Relaxed structures from a DFT study of the reaction Mo(CH2CHCH2)4* → Mo(CH2CHCH2)3* + CH2CHCH2* on Mo(110) precovered with 9.1 NH per nm²

They can include metastable forms and reference structures, such as a clean host or a free molecule. Learned potentials proposed many of the starting structures, and made any amorphous part.

A slab (H16Mo100N16), relaxed in rev-vdW-DF2 with the first 50 atoms held:
132
Lattice="13.6343 0 0 -4.5448 12.8545 0 0 0 27.5" pbc="T T F"
Mo 0 0 6
Mo 2.727 0 6
Mo 5.454 0 6
Mo 8.181 0 6
Mo 10.907 0 6
Mo -0.909 2.571 6
Mo 1.818 2.571 6
Mo 4.545 2.571 6
Mo 7.272 2.571 6
Mo 9.998 2.571 6
Mo -1.818 5.142 6
Mo 0.909 5.142 6
Mo 3.636 5.142 6
Mo 6.363 5.142 6
Mo 9.089 5.142 6
Mo -2.727 7.713 6
Mo 0 7.713 6
Mo 2.727 7.713 6
Mo 5.454 7.713 6
Mo 8.181 7.713 6
Mo -3.636 10.284 6
Mo -0.909 10.284 6
Mo 1.818 10.284 6
Mo 4.545 10.284 6
Mo 7.272 10.284 6
Mo 0.909 1.286 8.226
Mo 3.636 1.286 8.226
Mo 6.363 1.286 8.226
Mo 9.089 1.286 8.226
Mo 11.816 1.286 8.226
Mo 0 3.856 8.226
Mo 2.727 3.856 8.226
Mo 5.454 3.856 8.226
Mo 8.181 3.856 8.226
Mo 10.907 3.856 8.226
Mo -0.909 6.427 8.226
Mo 1.818 6.427 8.226
Mo 4.545 6.427 8.226
Mo 7.272 6.427 8.226
Mo 9.999 6.427 8.226
Mo -1.818 8.998 8.226
Mo 0.909 8.998 8.226
Mo 3.636 8.998 8.226
Mo 6.363 8.998 8.226
Mo 9.089 8.998 8.226
Mo -2.727 11.569 8.226
Mo 0 11.569 8.226
Mo 2.727 11.569 8.226
Mo 5.454 11.569 8.226
Mo 8.181 11.569 8.226
Mo 6.436 5.16 10.444
Mo 0.026 7.72 10.434
Mo 2.781 7.727 10.45
Mo 5.503 7.725 10.4
Mo 8.178 7.713 10.409
Mo 4.505 10.281 10.447
Mo 7.238 10.272 10.44
Mo 1.802 2.579 10.458
Mo 4.529 2.591 10.472
Mo 7.264 2.598 10.47
Mo 9.993 2.583 10.455
Mo 12.711 2.583 10.459
Mo -1.737 5.163 10.463
Mo 0.991 5.176 10.462
Mo 3.716 5.175 10.455
Mo 9.17 5.151 10.45
Mo 10.902 7.714 10.457
Mo -0.943 10.259 10.474
Mo 1.782 10.269 10.47
Mo 9.96 10.26 10.464
Mo -1.906 12.842 10.458
Mo 0.818 12.839 10.456
Mo 3.539 12.841 10.455
Mo 6.271 12.835 10.465
Mo 9.004 12.84 10.466
Mo 7.327 6.442 12.567
Mo 9.964 6.486 12.61
Mo 3.799 8.966 12.592
Mo 6.431 9.026 12.564
Mo 5.923 1.216 12.698
Mo 8.647 1.244 12.69
Mo 0.47 1.3 12.699
Mo 3.186 1.257 12.704
Mo 11.379 1.305 12.695
Mo 5.831 3.85 12.685
Mo 0.361 3.928 12.695
Mo 3.111 3.897 12.699
Mo 8.497 3.888 12.685
Mo 11.216 3.954 12.7
Mo 1.887 6.41 12.72
Mo 4.657 6.42 12.665
Mo -0.886 6.454 12.707
Mo 1.035 9.005 12.674
Mo -1.734 9.051 12.689
Mo 9.107 9.068 12.665
Mo 5.399 11.594 12.727
Mo 8.069 11.65 12.732
Mo -2.865 11.615 12.772
Mo -0.134 11.584 12.771
Mo 2.649 11.551 12.764
N 7.233 2.548 13.744
N 9.939 2.6 13.745
N 1.774 2.618 13.762
N 4.514 2.571 13.752
N 12.669 2.639 13.753
N 2.511 9.79 13.931
N 0.463 5.583 13.994
N 3.323 5.565 13.991
N 11.275 5.645 13.959
N -0.304 9.84 13.964
N -3.145 9.863 13.963
N -4.207 12.547 14.015
N -1.463 12.514 14.035
N 1.286 12.471 14.011
N 4.044 12.473 13.995
N 6.735 12.538 14.002
H 7.252 2.539 14.774
H 1.77 2.61 14.793
H 4.537 2.568 14.783
H 9.938 2.588 14.776
H 12.675 2.634 14.784
H 0.492 5.577 15.021
H 3.36 5.575 15.017
H 11.289 5.686 14.984
H 2.488 9.798 14.956
H -3.179 9.913 14.988
H -0.333 9.882 14.989
H -4.278 12.543 15.04
H 1.248 12.486 15.037
H 4.048 12.505 15.022
H 6.7 12.54 15.028
H -1.491 12.497 15.062
